{"compound": "BaRh3Ga2 intermetallic", "space_group": "P6/mmm, no. 191", "method": "r²SCAN", "λ": 0.36, "proportion of the total e-ph coupling strength λ carried by the three lowest-lying branches [%]": 28, "superconducting critical temperature T_c [K]": 0.10, "anisotropic superconducting transition temperature [K]": 0.34, "T_c^McMillan [K]": 0.12, "critical temperature T_c estimated with the Allen–Dynes equation [K]": 0.12}